Calculated properties

Crystal; Symmetry; System; Theory; Remark; Result
SiO adsorbed on the Si-terminated Mo₃Si(110) surface pre-covered by 11.8 O nm⁻²; -; slab cell with a surface area of 1.35 nm²; rev-vdW-DF2; "the surface itself rearranges; the layer rearranges into a higher form than its reference, and a lower one may exist; the layer has a lower arrangement that the search missed"; "Bader charge on the adsorbate (net) -0.80 e; change in surface work function after adsorption 0.07 eV; wavenumber of the stiffest harmonic adsorbate mode 707 cm⁻¹"
non-crystalline In–Ga–Zn oxide with [In]:[Ga]:[Zn] = 1:3:6; -; "O atom (bonded to 1 Ga and 2 Zn; to 1 Ga and 3 Zn without the defect; 3.24 Å from the defect) at an O vacancy (charge +2; the missing O was bonded to 4 Zn; nearest metals Zn at 2.4 Å, Zn at 2.8 Å, Zn at 3.0 Å, Zn at 3.1 Å and Ga at 3.6 Å)"; HSE06 on r2SCAN geometries; "such values missed their lab check; a learned potential made the glass; includes a lasting rearrangement of the glass"; ¹⁷O quadrupole coupling C_Q (eQV_zz/h) 4.88 MHz
wurtzite zinc oxide; P6₃mc; N–Na defect pair (N(O)–Na(Zn)), charge +2, spin 1, about C1 symmetry, nucleus: O with 4 Zn at 1.92 to 1.98 Å, 2.96 Å from the atom with the most spin; r2SCAN on HSE06 geometries; in a test radical the isotropic part was over 25% off the all-electron value; "¹⁷O A_iso -3.77 MHz; ¹⁷O anisotropic hfi parameter (A∥ − a)/2 -1.75 MHz"
amorphous In-Ga-Zn oxide (In:Ga:Zn = 2:3:1); -; O atom (neighbours Ga at 1.83 Å (which has 4 O), Ga at 1.92 Å (5 O), In at 2.40 Å (6 O)), defect-free, quenched sample 4, 1 eV broadening, energy scale calibrated to ZnO's measured peak; LAK with a full core hole on r2SCAN geometries; "such values missed their lab check; a learned potential made the glass"; "leading-edge position of the O K-edge XAS at σ_abs = 0.25 Mb 532.05 eV; O K-edge absorption centroid position in the 528–548 eV window 538.55 eV; photon energy of the 1st of 4 absorption maxima at the oxygen K edge 534.0 eV; absorption peak position E_peak at the O K edge (peak 2 of 4) 536.6 eV; hν at O K-edge XAS peak 3 of 4 540.6 eV; O K-edge XANES peak energy (peak 4 of 4) 545.8 eV"
amorphous In-Ga oxide (In:Ga = 1:5); -; "O atom (bonded to 3 Ga; 2.63 Å from the defect) at an O vacancy with one H 3.2 Å away (charge -1; as H on metal; the missing O was bonded to 3 Ga; the metals nearest to the vacant site are Ga at 1.6 Å, In at 1.8 Å, Ga at 2.1 Å, Ga at 3.1 Å and Ga at 3.4 Å)"; DFT-r2SCAN; "not checked against measurements; a learned potential made the glass; metals trap two of the electrons, and in HSE06 such forms are almost never as stable as charge +1; without the cell's charged background, about 0.2 eV higher per unit of positive charge; with the core hole its sign may differ"; "initial-state chemical shift of the O 1s binding energy from its mean in the defect-free film 0.10 eV; defect-induced initial-state shift in the O 1s binding energy of the same atom 0.06 eV"
wurtzite Al₀.₆₇Sc₀.₃₃N(0001) film sandwiched between Ti-terminated TiN(111) electrodes under short-circuit conditions; -; 8 cation planes thick, ordered alloy with zigzag chains of the rarer cation, rock-salt TiN strained to fit the film, abrupt single-domain model, with Al in place of all the outermost cations at its top interface; r2SCAN+rVV10; "not checked against measurements; the electrode is strained by up to 5.6%; such voltages were far off in lab checks, mostly with the wrong sign"; built-in voltage (ΦBn,top − ΦBn,bottom)/q at D = 0 0.02 V
bare MgO(100); -; "C atom (bonded to 3 H and N; one of 4 alike) of intact adsorbed SiMe2(NMe2)2, coverage 0.71 per nm²"; r2SCAN+rVV10; -; "distance from C to its nearest bonded H neighbour 1.09 Å; largest bonded C–H distance 1.10 Å; internuclear distance of the carbon-nitrogen bond 1.48 Å; vertical position with respect to the top non-H surface atom prior to adsorption 2.9 Å"
baddeleyite-type hafnium oxide; -; Sn–Ti defect pair (Sn(Hf)–Ti(Hf)), charge 0, atom: O with 1 Sn at 2.02 Å, 1 Hf at 2.04 Å and 1 Ti at 2.05 Å, 2.0 Å from the defect; HSE06 ΔSCF on r2SCAN geometries; such values missed their lab check; "O 1s BE shift referenced to the same crystallographic site in the pristine host 0.08 eV; O 1s core-level shift with respect to the site-averaged pristine bulk value -0.18 eV"
aqueous-phase reaction of OH⁻ with SiF₃-SiH₂OH (Si cluster model) that breaks the Si-Si bond; -; associative pathway, 3 additional explicit waters, etchant concentration 1 mol/L; PBE0-D3(BJ)/SMD//B3LYP-D4; this method missed its lab check; G(product complex) − G(separated reactants) at 25 °C -173.9 kJ mol⁻¹
amorphous oxide of Ga and Zn in the atomic ratio 1:2; -; O atom (bonded to 2 Ga and 1 Zn at 1.85 to 2.01 Å), melt-quench model no. 4, without defects; r2SCAN with semicore states; "such values missed their lab check; a learned potential made the glass"; ¹⁷O quadrupole coupling C_Q (eQV_zz/h) 4.24 MHz
Hf-O bond cleavage in the Hf(OH)₃-OAl(OH)₂(H₂O) cluster model of doped or mixed HfO₂ by HCl in aqueous solution; -; pathway via initial coordination of the entering group to the metal, an alternative to the lowest one located, 3 additional explicit waters, preassembled etchant at 1 mol/L; PBE0-D3(BJ)/SMD//B3LYP-D4; "this method missed its lab check; the metal has fewer neighbors than in many solids, so may react far more easily than its film; the metal may hold too few waters; ωB97M-V's barriers on metals are below measured ones; forms with a further bridge, which can be much lower, were left out"; ΔG‡(25 °C, largest rise from reactants or any earlier minimum) 58.1 kJ mol⁻¹
aqueous-phase reaction of HF₂⁻ with SiF₃-Si(OH)₃ (Si cluster model) that breaks the Si-Si bond; -; associative pathway, 3 additional explicit waters, etchant concentration 1 mol/L; LC-ωPBE-D3(BJ)/SMD//B3LYP-D4; "this method missed its lab check; in ωB97M-V/SMD it lies below a neighboring minimum, so is no barrier from that side"; first transition-state free energy referenced to the reactants at infinite separation (silicon–fluorine bond formation, 25 °C) 9.2 kJ mol⁻¹
w-aluminum nitride; -; Be–Y defect pair (Be(Al)–Y(Al)), charge 0, spin 1/2, about C1 symmetry, nucleus: N with 4 Al at 1.85 to 1.90 Å, 2.83 Å from the atom with the most spin; DFT-HSE06; -; "¹⁴N principal hyperfine coupling constant (smallest in magnitude) -0.63 MHz; intermediate-magnitude principal value of the ¹⁴N hyperfine tensor -0.64 MHz; ¹⁴N HFC tensor principal value of greatest magnitude 4.06 MHz; part of the ¹⁴N hyperfine constant a_iso due to core-electron spin polarization -1.39 MHz"
2H-tungsten disulfide; P6₃/mmc; Cl–Ta defect pair (Cl(S)–Ta(W)), 2H polytype, at the measured lattice, charge 0, atom: Cl with 2 W at 2.47 Å, 1 Ta at 2.50 Å and 4 S at 3.14 to 3.17 Å, part of the defect; DFT-r2SCAN; -; QTAIM atomic charge of Cl in the ground state -0.54 e
non-crystalline In–Ga–Zn oxide with [In]:[Ga]:[Zn] = 5:1:6; -; O atom (bonded to 2 In and 1 Zn at 1.91 to 2.12 Å), melt-quench model no. 7, without defects; LAK on r2SCAN geometries; "such values missed their lab check; a learned potential made the glass"; ¹⁷O quadrupole coupling C_Q (eQV_zz/h) 4.95 MHz
amorphous In-Ga oxide (In:Ga = 1:1); -; "Ga atom (with a share of the trapped electrons; neighbours O at 1.88, 1.90 and 1.95 Å; nearest metal In at 2.70 Å; 4.09 Å from the defect) at interstitial H (charge -1; as a hydroxyl; nearest metals Ga at 2.3 Å, Ga at 2.5 Å, In at 2.6 Å, Ga at 2.6 Å and In at 2.9 Å)"; DFT-r2SCAN; "such values missed their lab check; a learned potential made the glass; metals trap two of the electrons, and in HSE06 such forms are almost never as stable as charge +1; includes a lasting rearrangement of the glass"; "C_Q(⁷¹Ga) -14.5 MHz; asymmetry parameter η of the electric field gradient tensor 0.73"
the fourth transition state in the aqueous cleavage of the Si-N bond of SiF3-NHSiH3 (a cluster model of silicon nitride) by OH⁻; -; "6 further explicit waters, etchant at 1 mol/L, associative path; at this point: Si-N breaks"; ωB97M-V/SMD//B3LYP-D4; -; "Si-N Wiberg bond order (bond to the leaving group) 0.07; IAO partial charge of the central Si 1.97 e; IAO charge on the leaving N -1.01 e"
HfSiO4; I41/amd; B on Si's site next to Si on Hf's site, charge -2, spin 1/2, about Cs symmetry, nucleus: O with 1 Si at 1.61 Å and 1 Hf at 2.10 Å, 2.37 Å from the atom with the most spin, mean of 2 alike; r2SCAN on HSE06 geometries; in a test radical the isotropic part was over 25% off the all-electron value; "¹⁷O A_iso -88.4 MHz; ¹⁷O anisotropic hfi parameter (A∥ − a)/2 -6.05 MHz"
metal-insulator-metal stack (monoclinic HfO₂(001), Ti₃AlC(001) electrodes); -; "added C atom (bonded to 1 Al at 2.01 Å, 2 Hf at 2.11 to 2.20 Å and 2 Ti at 2.19 to 2.59 Å; 1.5 Å outside the electrode's outer plane) at C on O's site (1.5 Å outside the electrode's outer plane) in a stack"; PBEsol ΔSCF on r2SCAN geometries; "atoms' shifts narrowly missed their lab check; one small model of the interface; atoms move off their sites; the stack's own moments are left out"; "Fermi-level-referenced C 1s binding energy (calibrated with one measured line) 282.59 eV; shift in the carbon 1s binding energy from its average in the interior of the electrode in the structure without the defect 0.24 eV; initial-state contribution to the C 1s core-level shift relative to the mean line position inside the electrode without the defect 0.30 eV; ΔEB(C 1s), final-state component, with zero at the mean line inside the electrode of the defect-free stack -0.06 eV"
gaseous TaMe5; -; name: pentamethyltantalum; binary-encounter-Bethe (BEB) theory on G0W0 levels//ωB97X-D3(BJ); not checked against measurements; "electron-impact TICS at 70 eV 23.0 Å²; electron-impact TICS at 100 eV 22.0 Å²; electron-impact TICS at 200 eV 17.0 Å²; electron-impact TICS at 500 eV 9.79 Å²; electron-impact TICS at 1000 eV 5.89 Å²"
Y/F co-substituted polar orthorhombic Hf₀.₅Zr₀.₅O₂, Y at 12.5% of the cation sublattice and F at 6.25% of the anion sublattice; -; fully relaxed Hf₁₄Zr₁₄Y₄O₆₀F₄ supercell, one special quasi-random structure; DFT-PBEsol; not checked against measurements; "cell parameter a 5.276 Å; b-axis lattice constant 5.076 Å; lattice constant c 5.108 Å"
*SiBrCH₃ → *SiCH₃ + *Br over Mo(110); -; -; harmonic transition-state theory on optB88-vdW//rev-vdW-DF2; "the same calculation in rev-vdW-DF2 missed its lab check on barriers; the saddle is mainly another motion than the bond's breaking"; "log10(kf/s⁻¹) at 200 °C 11.8; log10(kf/s⁻¹) at 300 °C 11.9; log10(kf/s⁻¹) at 400 °C 12.0; 300 °C reverse rate constant per site at unit coverages, log10(k/s⁻¹) -4.2"
AlSb (aluminum antimonide); F4̄3m; (111)[11̄0] shear loading, all other σij = 0; DFT-PBEsol; -; "true shear stress at a shear strain of 21% 3.72 GPa; true shear stress at a shear strain of 24.5% 3.79 GPa; true shear stress at a shear strain of 28% 3.74 GPa; true shear stress at a shear strain of 31.5% 3.49 GPa"
Al₃Ni₂; P3̄m1; interstitial P diffusion, ground state P on an Al site with that Al atom ejected, highest saddle for diffusion in the (001) plane, P coordinated by 3 Ni and 6 Al, host Al relaxed off lattice sites; DFT-r2SCAN; -; "Bader charge on P -1.51 e; V_Bader(P) 19.6 Å^3"
reaction Co(acac)3* → Co(CH3C(O)CHC(CH2)O)(acac)2* + H* on Co/Si-terminated CoSi(100) precovered with 3.8 I per nm²; -; 1.56 nm² cell, acac: acetylacetonate; optB88-vdW//rev-vdW-DF2; "the same calculation in rev-vdW-DF2 missed its lab check on clean surfaces' barriers; the search may have missed a lower arrangement of the layer; any barrier to entering the layer is left out"; transition-state energy referenced to the vapour-phase reactant -0.31 eV
cubic yttrium oxide; -; oxygen–yttrium divacancy (V(O)–V(Y)), charge 0, spin 1/2, on the Y site with 6 O at a mean 2.28 Å, about C1 symmetry, nucleus: O with 3 Y at 2.14 to 2.19 Å, 3.27 Å from the atom with the most spin; DFT-HSE06; this charge is never the stable one; "¹⁷O A_iso -2.73 MHz; ¹⁷O anisotropic hfi parameter (A∥ − a)/2 -3.15 MHz; ¹⁷O nuclear quadrupole coupling e²Qq/h -1.40 MHz; ηQ 0.78; spin density integrated over the atom's Voronoi cell 0.017 electrons; PAW-sphere p spin population of the atom 0.016 electrons"
reactant-side complex (gas-phase ligand exchange, InH₂Cl + AlH₃ → InH₃ + AlH₂Cl); -; total electron spin 0; r2SCAN-D4//ωB97X-D3(BJ); not checked against measurements; relative enthalpy ΔH at 298 K (isolated reactants taken as zero) -104.2 kJ mol⁻¹
amorphous oxide of In and Zn in the atomic ratio 1:1; -; O atom (bonded to 4 In at 2.09 to 2.32 Å), melt-quench model no. 5, without defects; LAK on r2SCAN geometries; "such values missed their lab check; a learned potential made the glass"; ¹⁷O quadrupole coupling C_Q (eQV_zz/h) 2.35 MHz
uncovered GaN (101̄0) crystal face; -; etch step SF6(g) → F (on 1 Ga) + SF5 (on 1 N) (SF6 breaking its S-F bond), A_cell = 0.99 nm²; HSE06-D3(BJ)//r2SCAN+rVV10; not checked against measurements; "binding energy of the reactant to the surface (negative if bound) -0.31 eV; ΔE_rxn from isolated reactants to product -2.19 eV"
a shorted capacitor of polar (Pca21) Hf0.5Zr0.5O2 (001) between O-ended RuO2(100) electrodes; -; 8 cation planes thick, ordered alloy, rutile RuO2 strained to fit the film, abrupt single-domain model, polarization counted from cubic fluorite, with 1/2 O removed and 1/2 F added for each outermost cation at its top interface, polarized away from the top interface, at the interface that the polarization points away from; r2SCAN+rVV10; "not checked against measurements; the film reconstructed here"; "2D density of O(film)···Ru(electrode) close contacts 3.8 per nm²; shortest O(film)–Ru(electrode) distance 1.98 Å; mean interfacial bond length between film O and electrode Ru 1.99 Å; 2D density of F(film)···Ru(electrode) close contacts 3.8 per nm²; shortest F(film)–Ru(electrode) distance 2.03 Å; mean interfacial bond length between film F and electrode Ru 2.07 Å"
m-zirconia; -; Si–Si defect pair (Si(Zr)–Si(Zr)), charge +1, spin 1/2, about C1 symmetry, nucleus: O with 2 Si at 1.66 to 1.88 Å and 1 Zr at 2.37 Å, 4.26 Å from the atom with the most spin; r2SCAN on HSE06 geometries; the sign means little, as η is near 1; ¹⁷O nuclear quadrupole coupling e²Qq/h -4.03 MHz
amorphous form of In₂O₃; -; O atom (bonded to 3 In at 2.03 to 2.17 Å), melt-quench model no. 7, without defects; r2SCAN with semicore states; "such values missed their lab check; a learned potential made the glass; the sign means little, as η is near 1"; ¹⁷O quadrupole coupling C_Q (eQV_zz/h) -3.27 MHz